crystal & space group & system & method & remark & net magnetization [Bohr magnetons per atom] \\
\hline
tetragonal NaLaVO4 & P4/nmm & uniaxial strain ε = -2.25% along [001] & optB88-vdW & not the ground state & 0.12 \\